Simulation summary

According to r²SCAN+rVV10, an aluminum-for-silicon substitution (Al<sub>Si</sub>) in Cu3 Si2 Sr1 (No. 194) (site fraction 1/12) (remark: doubtful: it includes the strain energy of another functional's geometry) has a substitution energy of 0.04 eV.